DFT results

crystal & space group & system & functional & WF [eV] \\
\hline
BaSrPdAg intermetallic & F-43m & (110) slab, 10.8 Å thick film & r²SCAN & 2.14 \\